First-principles data

Formula & Symmetry & Case & Theory & Remark & Result \\
\hline
Ti4Fe2AlC5 & P63/mmc & double counting: fixed, bands: r2scan, kelvin: 600 & r2SCAN+DMFT at 600 K with a fixed double counting, paramagnetic & - & paramagnetic DMFT band gap 0.0 eV; DMFT quasiparticle mass enhancement m*/mb 1.26; DMFT electronic specific heat coefficient per formula unit 7.9 mJ/(mol K²); largest long-lived local moment of the paramagnet along a single axis from dynamical mean-field theory 0.24 μB; largest single-axis instantaneous local moment from dynamical mean-field theory 1.70 μB \\
ZrRuF8 & P-1 & - & r2SCAN+rVV10 & the magnetic order is undecided & largest local moment 1.06 μB; magnetic polarization J 0.18 T; energetic preference for ferromagnetism over the lowest-lying alternative ordering -1 meV per magnetic atom \\
Fe5Co3 & Im-3m & - & DFT (r2SCAN) & - & modulus of rigidity (G) 122 GPa; Young's modulus E 306 GPa \\
Y3Ge & P21/m & - & DFT (r2SCAN) & the magnetic order is undecided & largest local moment 0.24 μB; magnetic polarization J 0.00 T; absolute value of the spin polarization at EF 0.00 %; energetic preference for ferromagnetism over the lowest-lying alternative ordering -2.1 meV per magnetic atom \\
Cu2MoO3 & P21 & - & DFT (r2SCAN) & - & cell volume per atom 12.8 A^3/atom \\
Cu3RuO5 & P2/m & - & DFT (r2SCAN) & - & density 6.29 g cm⁻³; E_hull (compound itself excluded from the hull) 84 meV atom⁻¹; crystal binding energy relative to isolated atoms 4.40 eV/atom \\
NaAg2Cu2Fe5Se10 & I-4 & - & DFT (r2SCAN) & - & modulus of rigidity (G) 14 GPa; Young's modulus E 40 GPa \\
Sn2TaO6 & P-3 & - & r2SCAN+rVV10 & - & ΔEf -2.23 eV/atom \\
Ti7Ru6Os3Sb4 & R3m & - & DFT (r2SCAN) & - & net spin moment 0.00 Bohr magnetons per atom \\
K5AgO2S & P4/mmm & - & r2SCAN+rVV10 & - & modulus of rigidity (G) 12 GPa; Young's modulus E 33 GPa \\
CaIrSb & Pnma & - & DFT (r2SCAN) & - & density 9.12 g cm⁻³; E_hull (compound itself excluded from the hull) 27 meV atom⁻¹; crystal binding energy relative to isolated atoms 4.67 eV/atom; N(EF) 0.37 per eV per atom \\
HfMnSb & F-43m & - & DFT (r2SCAN) & - & cell volume per atom 20.4 A^3/atom \\